Computed values

Q: What does r²SCAN give for MgHf2O5 in Cmcm?
A: The first moment of the normalized magnesium partial phonon density of states is 304 cm-1, the first moment of the normalized hafnium partial phonon density of states is 170 cm-1 and the first moment of the normalized oxygen partial phonon density of states is 450 cm-1.

Task: estimate the r²SCAN result for rhombohedral ScNb₃P₆O₂₄ in R3.
Answer: largest longitudinal piezoelectric stress constant 0.09 C/m2, maximum longitudinal piezoelectric coefficient d33* 1.9 pC/N, maximum shear piezoelectric coefficient d 2.6 pC/N, hydrostatic charge coefficient dh (absolute value) 0.1 pC/N, maximum longitudinal g coefficient 20.1 mV m/N and largest squared electromechanical coupling coefficient for thickness vibration 0.1 %

Task: estimate the HSE06+SOC result for electrons in BaAu2SiSe3S in P1.
Answer: (S²σ/τ)_max at T = 300 K subject to abs(S) ≥ 100 μV/K 2.3 ×10¹⁰ W/(m K² s), (S²σ/τ)_max at T = 600 K subject to abs(S) ≥ 100 μV/K 7.9 ×10¹⁰ W/(m K² s) and (S²σ/τ)_max at T = 900 K subject to abs(S) ≥ 100 μV/K 20 ×10¹⁰ W/(m K² s)

Q: What does r²SCAN+rVV10 give for tetragonal WAg₂S₄ in P4̄2m (evaluated at temperature T = 300 K)?
A: The percentage ratio of third-order to harmonic forces under classical thermal sampling is 18, the percent of heat-carrying phonon scattering due to four-phonon processes is 25 and the tunnelling contribution as a percentage of thermal conductivity is 5.